DFT results

HISS + transition-state theory with r2SCAN prefactors run on F_O defect in a-In-Ga-Zn-O with a cation ratio of In:Ga:Zn = 3:1:1, avg. over sites (remark: a learned potential made the glass; not checked against measurements; a lower hop is often missed; one hop doesn't show how mobile it is) finished: log10 of the lowest-barrier hop's rate per second (charge +1, F moves to another place, at 100 °C) = -6.7, log10 of the lowest-barrier hop's rate per second (charge +1, F moves to another place, at 250 °C) = -1.1, log10 of the lowest-barrier hop's rate per second (charge +1, F moves to another place, at 400 °C) = 2.0
PBEsol on rescaled r2SCAN geometries run on tetragonal WSi2 (tungsten disilicide) [I4/mmm], helium trapped by the tungsten vacancy, He neighbors: 10 Si + 4 W, incl. vacancy formation energy, μ(He) from He(g), μ(W) from elemental W (remark: not checked against measurements; vacancy energies converge slowly with the cell's size in this crystal) finished: solution energy (without zero-point energy) = 4.31 eV, solution energy (with zero-point energy from r2SCAN) = 4.42 eV